Simulation summary

## Ni2GaAs (100) surface [Pmn2_1], 5.2 Å thick
GGA-PBEsol results
work function: 4.75 eV

## BaMg4Si3 [P4/mmm], neutral H interstitial, 32-atom cell, from the pure elements
GGA-PBEsol results
E_f: 0.54 eV

## TaMoSe4, Cl-for-Se substitution (Cl_Se) (next to 1 Mo and 2 Ta) in a sheet, substituted fraction x = 1/24
GGA-PBE results
work function: 5.33 eV

## ordered In0.5Ga0.5N (11-20) surface [R3m], 8.5 Å thick
GGA-PBE results
mean distance to the closest neighbouring atom: 1.978 Å
z_max − z_min of the slab's atomic positions: 7.182 Å
minimum distance between any two atoms: 1.875 Å

## rutile zinc fluoride (110) surface [P4_2/mnm], 13.6 Å thick
TPSS results
electron affinity: 4.84 eV

## Li3InGa [R3m]
GGA-PBEsol results
lowest zone-center optical phonon frequency (negative if imaginary): 111.6 cm-1

## fcc cobalt (110) surface, 7.4 Å thick
EAM (force field) results
surface energy σ: 2.28 J m⁻²
lab value: Co (Fm-3m): mean surface energy 1.95 J/m² (solid-vapour, near melting point)

## niobium disulfide (NbS2), two-dimensional structure
GGA-PBEsol results
work function: 6.11 eV

## rutile MgF2 [P42/mnm], neutral Mg vacancy, 24-atom cell
GGA-PBEsol results
calculated largest gap near EF: 7.038 eV
calculated occupied-unoccupied gap: 0.000 eV
lab value: undoped MgF2 (P42/mnm): band gap 12.2 eV

## ordered Sn0.25Si0.75C [R3m], biaxially strained by -0.5% in the ordered crystal's own (111) plane
GGA-PBEsol results
a-axis lattice constant: 6.364 Å
c-axis lattice parameter: 7.846 Å

## CaBe2Ge2 (100) surface [P4/nmm], 6.1 Å thick
SevenNet-0 (machine-learned potential) results
surface energy σ: 0.72 J m⁻²

## ordered MoS0.5Se1.5 [Pmn2_1]
PET-OMAD-S+D3(BJ) (machine-learned potential) results
formation energy from the elements: -0.80 eV per atom

## ordered Sn1.5Ge1.5N4 [P-6]
GGA-PBEsol results
a-axis lattice constant: 8.423 Å
c-axis lattice parameter: 3.248 Å

## diamond cubic silicon (001) surface, 8.2 Å thick hydrogen-passivated film
HSE06@PBE results
ionization energy: 5.52 eV

## RuNiAgAl2 [I4mm]
GGA-PBEsol results
a-axis lattice constant: 2.976 Å
c-axis lattice parameter: 15.16 Å

## CuZr2, (001) thin film, thickness ~11 Å, Hf replacing the outermost Zr atoms
optB86b-vdW results
work function: 4.21 eV